First-principles data

## cesium hafnium sulfide Cs2HfS3 (Cmcm, orthorhombic)
r²SCAN+rVV10 shifted to the HSE06 gap results
refractive index at 589 nm (along a): 2.11
refractive index at 589 nm (along b): 2.14
refractive index at 589 nm (along c): 2.30

## Li2GeSeS2 (Cmc2_1, orthorhombic)
r²SCAN shifted to the HSE06 gap results
refractive index at 589 nm (along a): 2.25
refractive index at 589 nm (along b): 2.27
refractive index at 589 nm (along c): 2.36